Relaxed structures from a DFT study of an S vacancy near the interface of amorphous HfO2 on monolayer WS2

They can include metastable forms and reference structures, such as a clean host or a free molecule. Learned potentials proposed many of the starting structures, and made any amorphous part.

A reaction's end (H9Hf46O96S31W16, charge +1), relaxed in r2SCAN+rVV10:
198
Lattice="12.6808 0 0 0 10.9819 0 0 0 19.6542" pbc="T T T"
S 7.757 1.277 1.501
S 10.984 1.287 1.524
S 6.158 4.037 1.524
S 9.385 4.023 1.494
S 7.758 6.781 1.504
S 11.057 6.766 1.521
S 9.396 9.522 1.535
S 12.612 9.453 1.538
S 1.449 1.305 1.559
S 4.573 1.292 1.557
S 2.98 4.108 1.649
S 12.61 4.099 1.56
S 4.484 6.797 1.611
S 2.996 9.469 1.588
S 6.156 9.513 1.566
W 9.377 5.862 3.044
W 3.006 0.368 3.133
W 6.18 0.375 3.101
W 9.364 0.383 3.064
W 12.552 0.35 3.094
W 4.609 3.124 3.133
W 7.776 3.122 3.051
W 10.971 3.138 3.078
W 6.177 5.866 3.093
W 7.776 8.6 3.079
W 11.001 8.585 3.076
W 1.429 3.131 3.162
W 2.957 5.913 3.221
W 12.62 5.902 3.154
W 1.45 8.526 3.167
W 4.584 8.604 3.159
S 7.781 1.305 4.631
S 10.933 1.293 4.63
S 6.224 4.039 4.649
S 9.363 4.043 4.613
S 7.797 6.769 4.627
S 10.948 6.751 4.632
S 9.384 9.507 4.598
S 1.406 1.265 4.682
S 4.607 1.285 4.688
S 3.04 4.048 4.736
S 12.512 4.071 4.69
S 4.622 6.763 4.719
S 2.992 9.516 4.717
S 6.216 9.527 4.68
S 12.559 9.501 4.663
S 1.426 6.787 4.803
H 8.981 10.116 6.697
H 11.193 7.449 7.068
O 2.423 2.044 7.229
H 8.971 3.439 7.165
O 12.019 2.595 7.343
O 11.861 10.672 7.292
H 6.251 5.468 7.418
O 12.087 7.527 7.422
O 9.102 10.807 7.359
Hf 10.686 1.21 7.552
O 1.538 4.784 7.624
O 6.644 6.349 7.552
O 3.58 6.668 7.588
O 5.284 3.916 7.761
O 8.891 2.854 7.939
O 4.263 9.805 7.852
O 1.869 9.785 8.002
Hf 3.552 4.778 8.235
Hf 3.05 0.533 8.332
O 5.117 1.123 8.263
Hf 1.001 2.872 8.348
O 11.009 4.985 8.399
O 7.509 9.004 8.495
Hf 12.618 9.31 8.451
Hf 0.078 5.852 8.598
Hf 6.53 2.632 8.653
Hf 3.228 8.219 8.683
Hf 5.932 10.244 8.861
O 1.266 7.527 9.11
O 7.449 0.721 9.256
O 0.989 1.14 9.318
Hf 7.142 7.071 9.269
O 9.066 6.455 9.423
O 10.651 8.875 9.431
Hf 9.049 10.088 9.417
O 10.421 0.753 9.453
O 2.97 3.232 9.549
Hf 9.543 4.425 9.628
O 7.403 4.456 9.563
O 5.233 8.084 9.614
O 0.661 4.289 10.003
O 3.59 5.646 10.105
O 3.112 0.207 10.334
O 0.406 9.717 10.403
O 5.89 2.588 10.524
O 12.114 6.569 10.459
O 11.099 3.232 10.585
O 3.016 8.307 10.846
O 5.74 10.613 10.794
O 8.389 8.572 10.862
O 8.518 2.711 11.01
Hf 10.147 7.382 10.951
O 6.471 6.276 11.117
Hf 1.11 0.552 11.214
Hf 0.835 7.93 11.222
Hf 10.263 1.613 11.323
O 8.827 10.968 11.324
Hf 7.055 1.116 11.421
Hf 2.757 4.08 11.362
O 10.181 5.364 11.411
Hf 4.564 6.926 11.367
Hf 6.764 4.218 11.55
Hf 12.123 4.722 11.655
Hf 3.978 10.181 11.843
O 1.431 5.602 11.984
O 1.705 2.368 12.093
O 11.572 8.296 12.143
O 11.985 0.806 12.225
O 4.776 4.456 12.216
O 5.232 8.623 12.481
O 2.035 10.317 12.535
Hf 8.205 9.341 12.769
O 6.773 2.494 13.032
O 9.217 7.441 13.018
O 4.478 0.61 13.079
O 8.106 4.742 13.053
O 1.43 7.975 13.097
O 7.095 10.933 13.187
O 9.745 1.757 13.306
O 3.704 6.657 13.26
O 12.241 3.646 13.389
O 9.893 9.891 13.544
O 2.706 4.114 13.641
O 12.127 6.227 13.707
Hf 1.718 6.159 14.028
Hf 1.286 2.676 14.148
Hf 10.996 8.016 14.072
Hf 11.115 0.429 14.155
Hf 8.469 3.074 14.275
O 5.952 6.046 14.253
Hf 5.843 0.915 14.438
Hf 4.556 4.562 14.428
Hf 8 6.338 14.424
Hf 5.02 7.887 14.354
O 7.163 8.376 14.447
Hf 1.552 9.546 14.418
O 12.197 9.666 14.575
O 1.702 0.65 14.704
O 3.495 9.152 14.877
O 4.753 2.572 15.092
Hf 11.489 4.839 15.187
O 9.947 6.242 15.18
O 0.864 4.626 15.328
O 12.408 1.839 15.377
O 1.316 7.608 15.442
O 7.479 1.829 15.524
O 10.118 3.326 15.48
O 7.75 4.576 15.532
O 3.309 5.781 15.552
O 5.656 10.269 15.641
O 10.14 0.606 15.845
O 9.901 8.764 15.91
O 2.265 2.746 16.155
O 5.127 7.778 16.434
O 11.957 6.567 16.519
O 7.79 6.978 16.52
O 5.204 4.537 16.643
Hf 7.043 8.936 16.645
Hf 1.246 0.827 16.741
O 1.589 9.772 16.674
Hf 3.84 9.619 16.863
Hf 11.177 2.145 17.064
Hf 4.26 2.512 17.052
Hf 10.128 7.165 17.147
O 11.774 4.142 17.18
O 8.043 10.562 17.157
O 3.322 0.622 17.28
Hf 1.135 4.105 17.287
Hf 0.781 7.809 17.297
O 12.04 0.209 17.441
Hf 7.154 5.101 17.353
Hf 3.827 6.24 17.417
Hf 10.236 10.233 17.381
Hf 7.743 1.6 17.482
O 5.778 1.569 17.857
O 1.675 5.991 17.903
O 2.997 8.059 17.868
O 0.528 2.314 18.034
O 11.562 8.547 17.965
O 5.597 9.517 18.15
O 9.705 1.324 18.223
O 7.762 3.465 18.169
O 9.123 5.689 18.24
O 3.235 3.972 18.253
O 8.901 8.563 18.281
H 5.795 10.392 18.521
O 5.63 6.1 18.567
H 9.503 4.917 18.677
H 3.207 3.971 19.231
H 5.832 6.81 19.19
H 8.795 8.424 19.228

A reaction's end (H9Hf46O96S31W16, charge +1), relaxed in r2SCAN+rVV10:
198
Lattice="12.6808 0 0 0 10.9819 0 0 0 19.6542" pbc="T T T"
S 7.701 1.348 1.504
S 10.923 1.358 1.534
S 6.098 4.111 1.516
S 9.332 4.093 1.508
S 10.997 6.831 1.534
S 7.715 6.852 1.517
S 12.549 9.52 1.54
S 9.337 9.594 1.536
S 1.385 1.376 1.559
S 4.51 1.363 1.552
S 2.906 4.178 1.618
S 12.543 4.165 1.569
S 4.403 6.86 1.629
S 2.932 9.538 1.588
S 6.097 9.591 1.583
W 2.945 0.438 3.13
W 12.491 0.417 3.097
W 6.118 0.455 3.104
W 9.304 0.451 3.071
W 4.535 3.2 3.119
W 7.718 3.193 3.054
W 10.91 3.204 3.094
W 6.119 5.938 3.096
W 9.319 5.929 3.06
W 7.72 8.671 3.085
W 10.94 8.653 3.082
W 1.373 3.204 3.162
W 2.889 5.96 3.227
W 12.557 5.967 3.165
W 1.388 8.59 3.168
W 4.52 8.676 3.162
S 7.719 1.377 4.636
S 10.875 1.353 4.643
S 6.154 4.108 4.64
S 9.298 4.108 4.627
S 7.734 6.841 4.636
S 10.888 6.823 4.645
S 9.325 9.576 4.603
S 1.347 1.333 4.678
S 4.542 1.364 4.682
S 2.983 4.108 4.742
S 12.456 4.135 4.701
S 4.559 6.831 4.718
S 2.93 9.588 4.717
S 6.152 9.602 4.681
S 12.502 9.566 4.664
S 1.367 6.851 4.808
H 8.961 10.12 6.716
H 11.176 7.415 7.077
O 2.413 1.986 7.203
H 8.972 3.411 7.17
O 12.023 2.574 7.337
O 11.85 10.657 7.313
H 6.272 5.434 7.431
O 12.071 7.497 7.429
O 9.094 10.807 7.379
Hf 10.681 1.2 7.572
O 1.538 4.76 7.621
O 6.644 6.324 7.564
O 3.577 6.66 7.559
O 5.3 3.892 7.757
O 8.902 2.826 7.944
O 4.261 9.787 7.863
O 1.863 9.759 8.008
Hf 3.566 4.772 8.198
Hf 3.046 0.504 8.344
O 5.116 1.099 8.281
Hf 1.016 2.839 8.322
O 11.018 4.951 8.396
O 7.505 9.001 8.501
Hf 12.608 9.282 8.455
Hf 0.079 5.83 8.59
Hf 6.531 2.599 8.664
Hf 3.22 8.198 8.679
Hf 5.921 10.224 8.893
O 1.263 7.497 9.097
O 7.446 0.701 9.284
O 1.005 1.119 9.319
Hf 7.151 7.069 9.267
O 9.07 6.441 9.419
O 10.642 8.868 9.44
Hf 9.042 10.087 9.435
O 10.414 0.748 9.477
O 2.979 3.199 9.492
O 7.423 4.417 9.561
Hf 9.553 4.41 9.627
O 5.234 8.067 9.61
O 0.697 4.252 10.03
O 3.572 5.63 10.064
O 3.123 0.17 10.35
O 12.098 6.548 10.438
O 0.401 9.681 10.402
O 5.899 2.568 10.536
O 11.096 3.223 10.599
O 3.009 8.277 10.836
O 5.748 10.594 10.832
O 8.384 8.566 10.87
Hf 10.145 7.376 10.958
O 8.515 2.693 11.054
O 6.473 6.252 11.101
Hf 1.109 0.507 11.211
Hf 0.836 7.886 11.22
Hf 2.658 4.054 11.275
Hf 4.555 6.901 11.338
Hf 10.27 1.601 11.354
O 10.166 5.354 11.41
O 8.822 10.959 11.352
Hf 7.049 1.104 11.461
Hf 6.793 4.2 11.537
Hf 12.105 4.726 11.673
O 1.417 5.627 11.944
Hf 3.989 10.175 11.889
O 1.692 2.326 12.067
O 4.764 4.434 12.144
O 11.989 0.771 12.238
O 11.579 8.258 12.157
O 5.204 8.581 12.477
O 2.041 10.284 12.537
Hf 8.217 9.342 12.781
O 9.215 7.427 13.015
O 4.471 0.623 13.125
O 6.744 2.499 13.063
O 8.127 4.704 13.058
O 1.426 7.948 13.093
O 3.693 6.589 13.234
O 7.092 10.934 13.245
O 9.755 1.715 13.335
O 12.233 3.611 13.374
O 2.666 4.086 13.564
O 12.122 6.162 13.627
O 9.919 9.851 13.555
Hf 1.722 6.117 14.008
Hf 1.263 2.635 14.136
Hf 11.015 7.958 14.095
Hf 11.142 0.379 14.18
Hf 4.541 4.511 14.228
O 5.961 5.976 14.212
Hf 8.482 3.037 14.298
Hf 5.007 7.804 14.348
Hf 8.003 6.311 14.396
O 7.148 8.358 14.407
Hf 1.583 9.503 14.419
Hf 5.835 0.955 14.493
O 12.211 9.592 14.625
O 1.647 0.602 14.685
O 3.563 9.191 14.852
O 9.927 6.188 15.149
O 4.806 2.701 15.176
Hf 11.501 4.817 15.163
O 0.878 4.611 15.312
O 12.39 1.837 15.369
O 1.468 7.569 15.419
O 10.124 3.316 15.476
O 7.741 4.549 15.541
O 3.398 5.685 15.528
O 7.486 1.822 15.569
O 10.143 0.587 15.848
O 5.705 10.374 15.767
O 9.759 8.772 15.925
O 2.235 2.671 16.108
O 11.94 6.744 16.255
O 5.235 7.826 16.353
O 7.826 6.945 16.489
Hf 7.154 8.936 16.552
Hf 1.265 0.8 16.735
O 1.644 9.742 16.664
Hf 3.905 9.584 16.858
Hf 11.172 2.157 17.06
Hf 4.213 2.609 17.146
O 5.311 4.611 17.054
Hf 10.128 7.173 17.114
O 11.759 4.206 17.164
Hf 0.792 7.824 17.235
O 8.053 10.577 17.229
O 3.346 0.614 17.294
Hf 1.167 4.057 17.287
O 12.056 0.181 17.415
Hf 7.26 5.09 17.355
Hf 3.72 6.032 17.443
Hf 10.228 10.249 17.413
Hf 7.707 1.593 17.544
O 1.55 6.018 17.836
O 3.068 7.982 17.819
O 11.554 8.514 17.943
O 5.776 1.724 17.96
O 0.481 2.301 18.01
O 7.965 3.473 18.138
O 3.125 4.075 18.119
O 9.738 1.286 18.238
O 5.722 9.24 18.198
O 9.181 5.756 18.312
O 8.899 8.541 18.282
O 5.709 6.642 18.632
H 5.718 7.662 18.576
H 9.581 4.961 18.685
H 5.975 9.888 18.869
H 8.755 8.306 19.204
H 5.669 6.447 19.586

A reaction's end (H9Hf46O96S31W16, charge +1), relaxed in r2SCAN+rVV10:
198
Lattice="12.6808 0 0 0 10.9819 0 0 0 19.6542" pbc="T T T"
S 4.339 1.372 1.53
S 7.541 1.365 1.517
S 5.938 4.117 1.503
S 9.156 4.111 1.526
S 7.545 6.874 1.504
S 1.2 1.393 1.556
S 10.738 1.38 1.562
S 2.73 4.186 1.58
S 12.355 4.186 1.57
S 4.265 6.871 1.561
S 10.809 6.852 1.554
S 2.748 9.55 1.558
S 5.927 9.605 1.557
S 9.139 9.631 1.575
S 12.35 9.554 1.555
W 12.316 0.446 3.112
W 2.77 0.452 3.11
W 5.941 0.464 3.092
W 9.124 0.474 3.107
W 1.202 3.225 3.148
W 4.362 3.214 3.09
W 7.537 3.209 3.065
W 10.735 3.227 3.113
W 5.944 5.951 3.064
W 9.138 5.951 3.07
W 1.212 8.603 3.148
W 4.343 8.683 3.121
W 7.53 8.687 3.089
W 10.749 8.674 3.1
W 2.725 5.982 3.171
W 12.38 5.987 3.164
S 5.961 4.13 4.627
S 9.116 4.131 4.641
S 7.539 6.854 4.628
S 9.129 9.585 4.624
S 1.195 1.36 4.679
S 4.365 1.38 4.66
S 7.523 1.393 4.652
S 10.71 1.379 4.668
S 2.817 4.139 4.701
S 12.297 4.16 4.703
S 4.378 6.843 4.676
S 10.714 6.841 4.658
S 2.761 9.597 4.686
S 5.954 9.611 4.667
S 12.334 9.579 4.659
S 1.219 6.864 4.778
H 8.988 10.128 6.717
H 11.199 7.468 7.039
O 2.498 2.089 7.23
H 8.984 3.429 7.165
O 12.036 2.604 7.335
O 11.876 10.704 7.275
H 6.298 5.442 7.438
O 12.095 7.553 7.389
O 9.133 10.803 7.391
Hf 10.692 1.232 7.565
O 1.592 4.798 7.619
O 6.726 6.307 7.564
O 3.644 6.633 7.673
O 5.336 3.898 7.814
O 4.313 9.835 7.824
O 8.923 2.837 7.936
O 1.903 9.83 7.965
Hf 3.111 0.574 8.327
O 5.188 1.123 8.279
Hf 1.021 2.889 8.331
Hf 3.595 4.733 8.292
O 11.01 5.022 8.336
Hf 12.645 9.331 8.399
O 7.583 8.983 8.507
Hf 0.105 5.858 8.57
Hf 3.244 8.267 8.618
Hf 6.604 2.618 8.676
Hf 5.993 10.223 8.85
O 1.287 7.559 9.054
O 7.51 0.694 9.292
O 1.035 1.153 9.3
Hf 7.225 7.041 9.27
O 9.139 6.464 9.446
O 10.719 8.866 9.444
Hf 9.113 10.069 9.438
O 10.46 0.747 9.47
O 2.973 3.199 9.602
O 7.492 4.441 9.584
Hf 9.625 4.435 9.613
O 5.315 8.105 9.563
O 0.561 4.282 9.878
O 3.75 5.525 10.19
O 3.166 0.223 10.335
O 0.43 9.756 10.356
O 12.214 6.566 10.478
O 5.968 2.567 10.551
O 11.124 3.209 10.593
O 3.066 8.329 10.734
O 5.792 10.576 10.788
O 8.463 8.547 10.889
O 8.556 2.675 11.048
Hf 10.238 7.37 10.981
O 6.512 6.243 11.122
Hf 1.165 0.559 11.184
Hf 0.878 7.998 11.166
Hf 10.31 1.599 11.346
Hf 4.634 7.013 11.253
Hf 7.111 1.076 11.439
O 10.269 5.355 11.397
O 8.895 10.939 11.362
Hf 3.014 3.969 11.47
Hf 6.888 4.183 11.581
Hf 12.222 4.683 11.637
Hf 4.044 10.221 11.862
O 1.553 5.36 11.969
O 1.808 2.309 12.118
O 12.043 0.784 12.239
O 11.657 8.304 12.169
O 4.942 4.209 12.336
O 5.216 8.609 12.505
O 2.072 10.25 12.477
Hf 8.289 9.312 12.785
O 4.548 0.689 13.039
O 9.319 7.408 13.042
O 1.566 7.873 12.999
O 6.899 2.448 13.094
O 8.236 4.701 13.096
O 3.788 6.508 13.092
O 7.131 10.874 13.199
O 9.82 1.737 13.336
O 12.33 3.595 13.401
O 12.222 6.163 13.616
O 9.954 9.829 13.633
O 2.833 4.005 13.723
Hf 1.849 6.05 13.952
Hf 11.127 7.955 14.128
Hf 11.191 0.374 14.156
Hf 1.349 2.6 14.15
O 6.077 5.959 14.223
Hf 8.567 3.044 14.344
Hf 4.992 7.7 14.31
Hf 1.654 9.453 14.349
Hf 5.915 0.956 14.43
Hf 8.101 6.316 14.423
O 7.202 8.339 14.411
Hf 4.7 4.458 14.456
O 12.314 9.618 14.551
O 1.736 0.549 14.685
O 3.617 9.155 14.824
O 4.805 2.522 15.188
Hf 11.621 4.851 15.154
O 10.018 6.219 15.203
O 0.99 4.596 15.345
O 1.517 7.529 15.321
O 12.447 1.744 15.382
O 10.242 3.345 15.479
O 3.539 5.868 15.454
O 7.528 1.831 15.616
O 7.881 4.603 15.591
O 5.705 10.407 15.707
O 10.124 0.645 15.804
O 10.163 8.783 16.033
O 2.263 2.581 16.137
O 12.049 6.746 16.269
O 5.278 7.83 16.33
Hf 7 8.958 16.502
O 5.354 4.542 16.644
O 7.959 7.096 16.633
Hf 1.262 0.709 16.721
O 1.692 9.665 16.654
Hf 3.917 9.553 16.84
Hf 11.226 2.193 17.024
Hf 4.238 2.428 17.139
O 11.866 4.197 17.169
Hf 10.265 7.127 17.188
Hf 1.073 7.686 17.209
O 3.325 0.539 17.335
Hf 1.264 3.976 17.305
O 12.046 0.064 17.437
Hf 7.251 5.139 17.396
Hf 10.162 10.362 17.37
O 8.041 10.465 17.375
Hf 3.896 5.942 17.451
Hf 7.704 1.601 17.584
O 1.746 5.893 17.832
O 3.151 7.901 17.776
O 5.778 1.561 18.009
O 0.497 2.223 17.997
O 3.293 3.971 18.071
O 5.639 9.41 18.149
O 9.735 1.388 18.181
O 7.769 3.472 18.211
O 9.229 5.666 18.26
O 12 7.986 18.32
O 5.708 6.176 18.546
O 9.631 8.623 18.579
H 5.851 10.245 18.592
H 9.598 4.911 18.735
H 5.829 7.017 19.007
H 8.799 8.583 19.059
H 11.859 8.429 19.166

A reaction's end (H9Hf46O96S31W16, charge +1), relaxed in r2SCAN+rVV10:
198
Lattice="12.6808 0 0 0 10.9819 0 0 0 19.6542" pbc="T T T"
S 4.567 1.233 1.538
S 7.747 1.22 1.491
S 10.964 1.232 1.512
S 1.437 1.256 1.541
S 6.15 3.983 1.501
S 9.367 3.97 1.481
S 12.581 4.029 1.534
S 7.749 6.727 1.497
S 11.019 6.717 1.505
S 12.585 9.423 1.521
S 9.384 9.467 1.536
S 2.977 4.036 1.584
S 4.503 6.733 1.585
S 2.993 9.43 1.566
S 6.148 9.453 1.559
H 1.439 6.719 2.154
W 7.762 3.067 3.038
W 9.364 5.809 3.033
W 2.998 0.315 3.113
W 6.168 0.319 3.09
W 9.351 0.33 3.061
W 12.537 0.303 3.081
W 1.425 3.09 3.134
W 4.588 3.073 3.101
W 10.957 3.083 3.062
W 6.168 5.808 3.076
W 12.573 5.831 3.128
W 1.434 8.509 3.143
W 4.566 8.541 3.143
W 7.764 8.541 3.077
W 10.994 8.53 3.072
W 2.977 5.827 3.182
S 10.924 1.246 4.621
S 7.765 1.251 4.623
S 6.202 3.979 4.633
S 9.349 3.987 4.603
S 7.783 6.709 4.622
S 10.933 6.694 4.629
S 9.375 9.453 4.599
S 1.4 1.225 4.666
S 4.593 1.237 4.668
S 3.032 3.989 4.716
S 12.502 4.011 4.674
S 4.609 6.697 4.705
S 2.982 9.467 4.704
S 6.195 9.468 4.669
S 12.549 9.459 4.659
S 1.418 6.727 4.756
H 9.019 10.105 6.718
O 2.436 2.067 7.22
H 8.996 3.443 7.185
H 11.108 7.463 7.167
O 12.019 2.595 7.319
O 11.845 10.672 7.261
H 6.252 5.473 7.444
O 12.041 7.543 7.401
O 9.101 10.821 7.357
O 6.664 6.35 7.548
Hf 10.684 1.215 7.584
O 1.548 4.8 7.609
O 3.587 6.668 7.619
O 5.281 3.922 7.785
O 4.265 9.832 7.826
O 8.906 2.836 7.939
O 1.862 9.815 7.971
Hf 3.054 0.56 8.336
O 5.123 1.135 8.271
Hf 0.994 2.89 8.347
Hf 3.552 4.774 8.285
O 10.97 5.012 8.357
Hf 12.608 9.319 8.435
O 7.519 9.009 8.493
Hf 0.06 5.853 8.589
Hf 6.541 2.634 8.675
Hf 3.213 8.257 8.653
Hf 5.933 10.245 8.866
O 1.251 7.551 9.065
O 7.455 0.718 9.261
O 0.988 1.151 9.307
Hf 7.156 7.072 9.276
O 9.071 6.471 9.437
O 10.653 8.881 9.427
Hf 9.046 10.091 9.434
O 10.439 0.741 9.473
O 2.935 3.236 9.58
Hf 9.558 4.436 9.634
O 7.423 4.455 9.568
O 5.248 8.121 9.589
O 0.557 4.296 9.918
O 3.656 5.602 10.159
O 3.119 0.221 10.336
O 0.403 9.737 10.382
O 5.898 2.587 10.537
O 12.14 6.582 10.463
O 11.081 3.228 10.596
O 3.011 8.326 10.787
O 5.744 10.614 10.797
O 8.393 8.578 10.87
O 8.512 2.702 11.024
Hf 10.164 7.39 10.966
O 6.456 6.271 11.114
Hf 1.119 0.567 11.21
Hf 0.839 7.965 11.201
Hf 10.264 1.612 11.349
Hf 4.571 7.006 11.33
O 8.828 10.972 11.336
Hf 7.054 1.114 11.448
Hf 2.886 4.04 11.448
O 10.207 5.374 11.403
Hf 6.797 4.212 11.573
Hf 12.153 4.713 11.656
Hf 3.992 10.231 11.878
O 1.474 5.493 11.974
O 1.743 2.353 12.105
O 12 0.805 12.23
O 11.594 8.305 12.15
O 4.831 4.323 12.288
O 5.198 8.646 12.504
O 2.032 10.296 12.515
Hf 8.221 9.346 12.786
O 9.239 7.442 13.012
O 4.499 0.682 13.065
O 6.813 2.491 13.057
O 8.149 4.734 13.055
O 1.468 7.939 13.06
O 3.72 6.608 13.18
O 7.094 10.929 13.206
O 9.766 1.749 13.326
O 12.267 3.628 13.392
O 9.917 9.882 13.549
O 2.743 4.08 13.693
O 12.155 6.199 13.664
Hf 1.754 6.125 14.011
Hf 11.024 7.99 14.085
Hf 11.142 0.413 14.17
Hf 1.295 2.648 14.165
O 5.984 6.013 14.225
Hf 8.498 3.077 14.305
Hf 8.019 6.34 14.415
Hf 5 7.815 14.361
O 7.155 8.376 14.421
Hf 1.575 9.508 14.408
Hf 5.858 0.95 14.469
Hf 4.6 4.528 14.46
O 12.216 9.636 14.591
O 1.684 0.603 14.697
O 3.531 9.163 14.862
O 4.756 2.57 15.159
Hf 11.53 4.836 15.188
O 9.958 6.223 15.155
O 0.906 4.622 15.349
O 12.412 1.82 15.382
O 1.359 7.587 15.405
O 10.15 3.328 15.489
O 7.779 4.586 15.541
O 3.394 5.862 15.512
O 7.486 1.852 15.559
O 5.681 10.361 15.697
O 10.146 0.603 15.846
O 9.87 8.776 15.908
O 2.238 2.662 16.141
O 11.949 6.637 16.401
O 5.219 7.859 16.394
O 7.819 6.987 16.5
O 5.257 4.563 16.645
Hf 7.062 8.958 16.609
Hf 1.252 0.786 16.746
O 1.614 9.734 16.673
Hf 3.87 9.575 16.872
Hf 11.187 2.158 17.067
Hf 4.204 2.533 17.126
Hf 10.127 7.168 17.124
O 11.791 4.164 17.189
O 8.045 10.596 17.207
O 3.314 0.597 17.333
Hf 1.194 4.056 17.319
Hf 0.79 7.795 17.26
O 12.037 0.188 17.45
Hf 7.164 5.135 17.353
Hf 10.222 10.243 17.382
Hf 7.715 1.628 17.525
Hf 3.775 6.054 17.473
O 3.043 7.978 17.839
O 1.579 5.998 17.905
O 5.771 1.642 17.959
O 0.517 2.287 18.049
O 11.557 8.516 17.972
O 3.216 4.07 18.097
O 9.713 1.355 18.234
O 7.793 3.509 18.188
O 5.627 9.503 18.177
O 9.148 5.722 18.269
O 8.893 8.56 18.272
H 5.823 10.385 18.531
H 9.525 4.903 18.612
O 5.646 6.193 18.557
H 5.808 7.072 18.922
H 8.769 8.377 19.207

A reaction's end (H9Hf46O96S31W16, charge +1), relaxed in r2SCAN+rVV10:
198
Lattice="12.6808 0 0 0 10.9819 0 0 0 19.6542" pbc="T T T"
S 7.677 1.154 1.51
S 10.9 1.165 1.549
S 6.076 3.918 1.509
S 9.305 3.912 1.5
S 7.684 6.671 1.513
S 10.973 6.664 1.537
S 1.356 1.171 1.606
S 4.485 1.162 1.557
S 2.886 3.98 1.6
S 12.524 3.982 1.565
S 4.406 6.671 1.593
S 2.906 9.346 1.596
S 12.517 9.344 1.568
S 6.076 9.388 1.576
S 9.309 9.403 1.579
W 2.929 0.24 3.148
W 12.461 0.232 3.133
W 6.093 0.255 3.106
W 9.277 0.27 3.091
W 4.514 3.009 3.112
W 7.69 3.006 3.05
W 10.886 3.026 3.088
W 6.095 5.744 3.082
W 9.296 5.748 3.055
W 7.687 8.479 3.103
W 10.916 8.469 3.111
W 1.355 3.023 3.167
W 2.873 5.778 3.196
W 12.538 5.789 3.157
W 1.364 8.409 3.181
W 4.497 8.476 3.158
S 7.685 1.195 4.641
S 6.129 3.918 4.636
S 9.273 3.928 4.617
S 7.707 6.641 4.635
S 9.291 9.392 4.632
S 1.336 1.157 4.703
S 4.525 1.177 4.687
S 10.846 1.194 4.653
S 2.964 3.936 4.725
S 12.437 3.961 4.69
S 4.533 6.629 4.704
S 10.869 6.627 4.653
S 2.916 9.388 4.728
S 6.119 9.406 4.689
S 12.48 9.382 4.693
S 1.355 6.658 4.797
H 8.959 10.146 6.701
H 11.166 7.516 7.066
O 2.431 2.128 7.237
H 8.954 3.479 7.158
O 11.998 2.643 7.349
O 11.856 10.73 7.281
H 6.23 5.523 7.418
O 12.063 7.593 7.412
O 9.097 10.84 7.356
Hf 10.667 1.255 7.541
O 6.64 6.396 7.547
O 1.54 4.842 7.623
O 3.582 6.71 7.631
O 5.274 3.972 7.786
O 4.261 9.883 7.822
O 8.877 2.896 7.934
O 1.861 9.865 7.984
Hf 3.053 0.613 8.328
O 5.121 1.185 8.267
Hf 0.981 2.937 8.348
Hf 3.542 4.817 8.278
O 10.982 5.059 8.363
Hf 12.611 9.371 8.438
O 7.514 9.053 8.487
Hf 0.065 5.909 8.585
Hf 3.211 8.308 8.644
Hf 6.538 2.686 8.651
Hf 5.93 10.293 8.85
O 1.256 7.597 9.083
O 7.447 0.765 9.257
O 0.991 1.198 9.309
Hf 7.151 7.117 9.257
O 10.408 0.802 9.446
O 9.072 6.521 9.422
O 10.655 8.933 9.436
Hf 9.042 10.139 9.417
O 2.942 3.286 9.595
O 7.419 4.511 9.559
Hf 9.554 4.489 9.614
O 5.247 8.172 9.581
O 0.574 4.343 9.941
O 3.636 5.66 10.162
O 3.12 0.278 10.335
O 0.409 9.785 10.391
O 5.899 2.64 10.521
O 12.143 6.624 10.464
O 11.079 3.281 10.588
O 3.016 8.391 10.787
O 5.741 10.652 10.789
Hf 10.163 7.44 10.944
O 8.389 8.624 10.865
O 8.502 2.756 11.018
O 6.453 6.32 11.099
Hf 1.13 0.621 11.2
Hf 0.849 8.009 11.201
O 8.812 0.042 11.325
Hf 10.242 1.666 11.312
Hf 4.576 7.061 11.307
Hf 7.039 1.161 11.424
Hf 2.869 4.106 11.44
O 10.207 5.426 11.394
Hf 6.787 4.268 11.55
Hf 12.147 4.757 11.643
Hf 3.988 10.269 11.864
O 1.449 5.565 11.995
O 1.735 2.412 12.116
O 11.603 8.343 12.137
O 11.989 0.867 12.191
O 4.823 4.356 12.277
O 5.197 8.69 12.514
O 2.034 10.351 12.519
Hf 8.199 9.397 12.768
O 8.152 4.791 13.031
O 9.238 7.495 13.006
O 4.492 0.723 13.058
O 6.803 2.546 13.051
O 3.72 6.64 13.143
O 1.481 7.998 13.073
O 7.089 0.005 13.197
O 9.775 1.831 13.313
O 12.291 3.72 13.424
O 9.909 9.942 13.507
O 2.731 4.152 13.709
O 12.162 6.278 13.753
Hf 1.755 6.191 14.015
Hf 11.16 0.47 14.099
Hf 11.001 8.082 14.055
Hf 1.293 2.715 14.167
O 6.015 6.061 14.178
Hf 8.468 3.132 14.255
Hf 4.609 4.596 14.44
Hf 8.045 6.395 14.411
Hf 4.978 7.828 14.353
O 7.159 8.418 14.426
Hf 1.566 9.574 14.405
Hf 5.843 0.998 14.454
O 12.213 9.727 14.546
O 1.696 0.669 14.683
O 3.499 9.16 14.874
O 4.743 2.628 15.146
Hf 11.583 4.93 15.246
O 10.023 6.33 15.182
O 12.393 1.844 15.373
O 0.941 4.72 15.408
O 1.204 7.64 15.424
O 10.159 3.447 15.454
O 7.839 4.65 15.513
O 3.436 6.007 15.472
O 7.48 1.904 15.555
O 5.667 10.391 15.669
O 10.134 0.596 15.783
O 9.948 8.816 15.885
O 2.198 2.722 16.147
O 5.217 7.873 16.397
O 7.857 7.038 16.509
O 5.32 4.666 16.556
Hf 7.046 8.978 16.589
Hf 1.247 0.837 16.725
O 1.576 9.815 16.658
O 11.961 6.426 16.75
Hf 10.947 2.193 16.921
Hf 3.886 9.649 16.853
Hf 4.187 2.576 17.103
O 8.059 10.596 17.129
O 3.346 0.634 17.225
Hf 10.156 7.225 17.153
O 11.961 3.879 17.323
Hf 7.212 5.158 17.338
Hf 0.831 7.842 17.304
Hf 1.288 4.168 17.374
Hf 3.871 6.172 17.446
Hf 10.241 10.291 17.366
Hf 7.633 1.61 17.524
O 12.038 0.485 17.557
O 3.028 8.074 17.811
O 1.703 6.059 17.913
O 11.63 8.668 17.87
O 5.718 1.691 17.985
O 3.328 4.182 18.024
O 7.856 3.496 18.091
O 9.63 1.323 18.192
O 5.627 9.54 18.153
O 9.174 5.746 18.251
O 8.994 8.639 18.292
O 1.255 2.27 18.369
O 5.717 6.187 18.547
H 5.809 10.384 18.589
H 9.552 4.99 18.716
H 0.736 2.036 19.147
H 5.911 6.931 19.129
H 8.912 8.563 19.251
